DFT results

Within DFT-r2SCAN, Al₂Ga₆PAs₇ (space group Cm, monoclinic) is found to have a mixing enthalpy with respect to Cm Ga₈PAs₇ and Cm Al₈PAs₇ of 4.634 meV atom⁻¹.